PET-OMat-S (machine-learned potential) predicts that GeAs₂S₂Te₂ (space group Pmm2) has a volume per atom of 26.0 A^3/atom.

r2SCAN predicts that ScPdLiAl (space group F-43m) (on the lattice of ScNiLiAl) has an avg. NN distance rNN of 2.663 Å and a ⟨dNN⟩ (Pd site, 8-fold coordination) of 2.663 Å.

MACE-MPA-0 (machine-learned potential) gives CuPtCo2O4 (space group P2/c) (at 6 GPa) a volume per atom of 10.2 A^3/atom.

rev-vdW-DF2 predicts that VSn₂SSe₅ (space group P3m1) has a magnetization M of 0.12 μ_B/atom.

GAM predicts that ordered In₀.₈Al₀.₂As₀.₈Sb₀.₂ (space group Imm2) has a formation enthalpy of -0.01 eV/atom.

r²SCAN+D3(BJ) gives ordered Ti₀.₅Zr₀.₅SeTe (space group C2/m) a compression modulus of 30 GPa.

r2SCAN gives ordered GaP₀.₅Sb₀.₅ (space group P3m1) (ordering with P3m1 symmetry, 12% of pairs unlike) a mass density of 4.970 g/cm3, an avg. NN distance rNN of 2.466 Å, a unit-cell edge length a of 4.088 Å and a unit-cell edge length c of 26.98 Å.

HSE06+BSE gives orthorhombic perovskite potassium niobate (at 5 GPa) an index of refraction at 589 nm (excitons included) of 2.381. As measured, KNbO3 (Amm2) at ambient pressure has a refractive index of 2.33 (at 633 nm).

r2SCAN predicts that La2ScAlO6 (space group C2/m) has a volume per atom of 12.1 A^3/atom.

r2SCAN predicts that Ge6SSe3Te2 (space group P3m1) (+3% biaxial strain in the (0001) plane, other dimensions held) (remark: doubtful: two programs disagree under PBEsol) has a strain energy Es of 15.48 meV/atom.

HSE06 gives cobalt aluminum silicide (CoAl₂Si₂) (space group C2/m) a D(E) averaged from about 0.2 eV below to about 0.2 eV above EF of 0.214 states/eV per atom.

r²SCAN+D3(BJ)-ATM+SOC gives xenon (space group P6₃/mmc) (at 3 GPa) an electron effective mass m* of 0.32 m_0.

DSH gives beryllium manganese sulfide (BeMnS₂) (space group I4̄2d) (at 4.5 GPa) a computed band gap of 4.13 eV.

PET-OMat-S (machine-learned potential) gives europium platinum silicide (Eu₂Pt₆Si) (space group C2/m) (remark: without LO-TO splitting) a top zone-centre optical mode of 386 cm^-1.

EAM (force field) gives intermetallic Zr₃Ni₄ (space group I4/mmm) (remark: doubtful: it relaxed to a cell whose proportions differ from the given one's by over 8%; without LO-TO splitting) a top zone-centre optical mode of 251 cm^-1.

r2SCAN predicts that NbMoAl6 (space group P4/mmm) (-1.5% uniaxial strain along [001]) has a unit-cell edge length a of 3.822 Å, a unit-cell edge length c of 8.317 Å, a mass density of 4.794 g/cm3, an avg. NN distance rNN of 2.703 Å, a min. Mo–1NN distance of 2.703 Å and a longest center-to-vertex distance in the Mo coordination polyhedron of 2.801 Å.